[MACE-MPA-0+D3(BJ) (machine-learned potential)] monoclinic In3Al3Sb2P2As2 (space group No. 8): B_0 = 67 GPa